| Crystal | Space group | System | Theory | Result |
|---|---|---|---|---|
| PdKCsCl4 | Pmmm, orthorhombic | +3% biaxial strain in (001), no Poisson relaxation | r2SCAN | average nearest-neighbor distance 2.652 Å; shortest Pd–neighbor distance in the first coordination shell 2.325 Å; largest Pd–ligand distance in the first coordination shell 2.325 Å |
| Sc3Ru2Cu | P4/mmm | on the lattice of Ti3Ru2Cu | r2SCAN | average nearest-neighbor distance 2.633 Å; mean distance between the scandium site and the 8 closest atoms 2.653 Å |
| Si5CGe4 | I-4m2, tetragonal | shear strain of +2.4% between the [110] and [001] directions | r2SCAN | average nearest-neighbor distance 2.268 Å; shortest Si–neighbor distance in the first coordination shell 2.091 Å; largest Si–ligand distance in the first coordination shell 2.365 Å |
| Cd2Pb2S3Te | Pm, monoclinic | ε = +4.5% along [010], all other strain components zero | r2SCAN | average nearest-neighbor distance 2.651 Å; shortest Pb–neighbor distance in the first coordination shell 2.772 Å; largest Pb–ligand distance in the first coordination shell 3.135 Å |
| MgIr2Sn2 | P-3m1 | +1.5% biaxial strain in the (11-20) plane, other dimensions held | r2SCAN | average nearest-neighbor distance 2.719 Å; shortest Sn–neighbor distance in the first coordination shell 2.707 Å; largest Sn–ligand distance in the first coordination shell 2.808 Å |
| LiYSe2 | I41/amd | on the lattice of LiYS2 | HSE06 | average nearest-neighbor distance 2.707 Å; mean distance between the selenium site and the 6 closest atoms 2.736 Å |
| AgRbTe | P-6m2, hexagonal | in the CsAgTe lattice | r2SCAN | average nearest-neighbor distance 3.179 Å; mean distance between the rubidium site and the 12 closest atoms 3.959 Å |
| HgZn2Te3 | P3m1 | +2.4% shear strain between [1-100] and [11-20] | HSE06 | average nearest-neighbor distance 2.687 Å; shortest Te–neighbor distance in the first coordination shell 2.655 Å; largest Te–ligand distance in the first coordination shell 2.811 Å |
| orthorhombic IrV | - | ε = +2.4% along [010], all other strain components zero | r2SCAN | average nearest-neighbor distance 2.505 Å; shortest Ir–neighbor distance in the first coordination shell 2.667 Å; largest Ir–ligand distance in the first coordination shell 3.000 Å |
| In2Cu2AuPdZr2 | P-4m2, tetragonal | in the Zr2PdNiCu2In2 lattice | r2SCAN | average nearest-neighbor distance 2.764 Å; mean distance between the gold site and the 8 closest atoms 2.796 Å |
| AgAu5 | P4/mmm, tetragonal | in the Au5Cu lattice | r2SCAN | average nearest-neighbor distance 2.843 Å; mean distance between the silver site and the 12 closest atoms 2.848 Å |
| Cd3Mg3Se5Te | P3m1, trigonal | ε = -2.4% along [0001], all other strain components zero | HSE06 | average nearest-neighbor distance 2.600 Å; shortest Se–neighbor distance in the first coordination shell 2.552 Å; largest Se–ligand distance in the first coordination shell 2.642 Å |